First-principles data

## gaseous La(OH), name: hydroxolanthanum
CCSD(T)//ωB97X-D3(BJ) results
remark: not checked against measurements
adiabatic ionization energy: 5.54 eV
vertical electron affinity: 0.44 eV
adiabatic electron affinity: 0.46 eV
anion vertical detachment energy: 0.57 eV

## gaseous VO, name: vanadium monoxide
ωB97M-V//ωB97X-D3(BJ) results
adiabatic ionization energy: 7.20 eV

## gaseous SiCl(NHtBu), name: (tert-butylamido)chlorosilicon
ωB97M-V//ωB97X-D3(BJ) results
remark: not checked against measurements
adiabatic ionization energy: 8.50 eV

## gaseous ZnMeCl, name: chloro(methyl)zinc
ωB97M-V//ωB97X-D3(BJ) results
remark: not checked against measurements
adiabatic ionization energy: 10.34 eV
adiabatic electron affinity: 0.14 eV
anion vertical detachment energy: 1.20 eV

## gaseous GeHFCl2, name: dichlorofluorogermane
r2SCAN-D4//ωB97X-D3(BJ) results
remark: not checked against measurements
adiabatic ionization energy: 11.17 eV
adiabatic electron affinity: 1.43 eV
anion vertical detachment energy: 3.24 eV

## gaseous BCl2(NEt2), name: dichloro(diethylamino)borane
ωB97M-V//ωB97X-D3(BJ) results
remark: not checked against measurements
adiabatic ionization energy: 8.89 eV

## gaseous Rh(Me-amd)2, name: bis(N,N'-dimethylacetamidinato)rhodium
B2GP-PLYP-D3(BJ)//ωB97X-D3(BJ) results
remark: not checked against measurements; a ground state's spin is unsure
adiabatic ionization energy: 6.07 eV

## gaseous CH2, name: methylene
PBE0-D3(BJ)//ωB97X-D3(BJ) results
adiabatic ionization energy: 10.48 eV